Simulation summary

compound, symmetry, functional, formation energy [eV per atom]
CaPbTeBr2, "P2/m, No. 10", rVV10, -1.46